{"compound": "gaseous triphenylbismuth (BiPh3)", "system": "Bi atom (bonded to 3 C), gas phase, single molecule", "method": "PBEsol ΔSCF on r²SCAN+rVV10 geometries", "remark": "its lab check passed, but lacked some of these elements; its calibration, in a metal, may not carry over", "Bi 4f7/2 XPS binding energy on the vacuum scale with single-line experimental calibration [eV]": 163.15}